GGA-PBEsol run on Ti4P5 (I4/m) finished: wavenumber of the lowest-lying optical phonon at the Brillouin zone centre (negative if imaginary) = 132.6 cm⁻¹
GGA-PBEsol run on MgAlGaSnAs4 (#82), external pressure of 1 GPa finished: wavenumber of the lowest-lying optical phonon at the Brillouin zone centre (negative if imaginary) = 63.37 cm⁻¹
rVV10 run on SnBi2Se2Te2 (#160) finished: wavenumber of the lowest-lying optical phonon at the Brillouin zone centre (negative if imaginary) = 30.21 cm⁻¹
HSE run on Sr2Mg2SiGe (P4mm), -1.5% uniaxial strain along [110] finished: wavenumber of the lowest-lying optical phonon at the Brillouin zone centre (negative if imaginary) = 94.62 cm⁻¹
LDA run on Ag2ZnSnTe4 (I-4), +2.25% biaxial strain in the (001) plane, other dimensions held finished: wavenumber of the lowest-lying optical phonon at the Brillouin zone centre (negative if imaginary) = 36.71 cm⁻¹
PET-OMat-S (machine-learned potential) run on MgY2SiO6 (#148) finished: wavenumber of the lowest-lying optical phonon at the Brillouin zone centre (negative if imaginary) = 108.3 cm⁻¹
MACE-MPA-0 (machine-learned potential) run on intermetallic In3IrAu2 (#123) (remark: doubtful: it relaxed to a cell whose proportions differ from the given one's by over 8%) finished: wavenumber of the lowest-lying optical phonon at the Brillouin zone centre (negative if imaginary) = 22.03 cm⁻¹
GGA-PBEsol run on zirconium tantalum carbide ZrTa2C (#194) finished: wavenumber of the lowest-lying optical phonon at the Brillouin zone centre (negative if imaginary) = -66.34 cm⁻¹
GGA-PBEsol run on cesium potassium silver antimonide CsKAgSb (#11) finished: wavenumber of the lowest-lying optical phonon at the Brillouin zone centre (negative if imaginary) = 42.95 cm⁻¹
PET-OMat-S (machine-learned potential) run on ZnO (zinc monoxide) (#156) finished: wavenumber of the lowest-lying optical phonon at the Brillouin zone centre (negative if imaginary) = 51.16 cm⁻¹
MACE-MPA-0 (machine-learned potential) run on intermetallic La4Mg3Ga (#166), +3% [1-100] uniaxial strain, lateral dimensions fixed finished: wavenumber of the lowest-lying optical phonon at the Brillouin zone centre (negative if imaginary) = 53.39 cm⁻¹
r²SCAN run on intermetallic MgGdCu2 (#225) finished: wavenumber of the lowest-lying optical phonon at the Brillouin zone centre (negative if imaginary) = 83.26 cm⁻¹
r²SCAN run on NaBTiO4 (#82) finished: wavenumber of the lowest-lying optical phonon at the Brillouin zone centre (negative if imaginary) = 130.1 cm⁻¹
rVV10 run on AsSeBr (#11) finished: wavenumber of the lowest-lying optical phonon at the Brillouin zone centre (negative if imaginary) = 62.58 cm⁻¹
HSE06+D3(BJ) run on AuF2 (gold(II) fluoride) (#64), uniaxial strain ∥ [001]: -2% finished: wavenumber of the lowest-lying optical phonon at the Brillouin zone centre (negative if imaginary) = -422.8 cm⁻¹
HSE run on intermetallic LiLuNiSn (#216), (001) biaxial strain, ε = -2% finished: wavenumber of the lowest-lying optical phonon at the Brillouin zone centre (negative if imaginary) = 141.1 cm⁻¹
r2SCAN+rVV10 run on Sn3TeSe5 (R3) finished: wavenumber of the lowest-lying optical phonon at the Brillouin zone centre (negative if imaginary) = 58.37 cm⁻¹
r2SCAN+rVV10 run on GaGeTe (gallium germanium telluride) (#12), uniaxial strain ∥ [100]: +2.25% finished: wavenumber of the lowest-lying optical phonon at the Brillouin zone centre (negative if imaginary) = 40.95 cm⁻¹
r²SCAN run on strontium copper chloride SrCuCl4 (#140) (remark: not the ground state) finished: wavenumber of the lowest-lying optical phonon at the Brillouin zone centre (negative if imaginary) = 51.26 cm⁻¹
r²SCAN run on lutetium scandium indium sulfide LuScIn4S8 (#12), (010) biaxial strain, ε = -1% finished: wavenumber of the lowest-lying optical phonon at the Brillouin zone centre (negative if imaginary) = 51.81 cm⁻¹
PET-OMat-S+D3(BJ) (machine-learned potential) run on bismuth gallium telluride BiGaTe3 (#36) finished: wavenumber of the lowest-lying optical phonon at the Brillouin zone centre (negative if imaginary) = 14.95 cm⁻¹
PET-OMat-S (machine-learned potential) run on gallium aluminum phosphide GaAlP2 (#160) finished: wavenumber of the lowest-lying optical phonon at the Brillouin zone centre (negative if imaginary) = 69.72 cm⁻¹
rVV10 run on ZrMoSe3Te (#156), (0001) biaxial strain, ε = +1% finished: wavenumber of the lowest-lying optical phonon at the Brillouin zone centre (negative if imaginary) = 17.70 cm⁻¹
r²SCAN run on barium strontium calcium selenide BaSr2CaSe4 (#65), biaxially strained by +1.5% in the (010) plane, cell otherwise fixed finished: wavenumber of the lowest-lying optical phonon at the Brillouin zone centre (negative if imaginary) = 64.77 cm⁻¹, average electronic part of the relative permittivity = 4.784, isotropically averaged refractive index n(λ → ∞) = 2.187